Calculated properties

Calculations on triclinic V₂O₃ in P1 with r²SCAN+U yield a single-crystal elastic constant C45 of -8.4 GPa, a single-crystal elastic constant C46 of -3.5 GPa and a single-crystal elastic constant C56 of -2.8 GPa.